At the r2SCAN level, K2Ag2GeSe4 [C2/c] shows a calculated band gap of 1.69 eV. Measurements on K2Ag2GeSe4 (orthorhombic) find a band gap of 2.0 eV. According to HSE06, Cs<sub>2</sub>P<sub>4</sub>S<sub>11</sub> [P1] has a calculated band gap of 2.48 eV. According to HSE06, TlTaO<sub>3</sub> [R3m] has a calculated band gap of 1.49 eV. According to r2SCAN, Sm<sub>3</sub>CBi [Pm-3m] (without spin polarization) (remark: 4f levels left out) has a calculated band gap of 0.00 eV.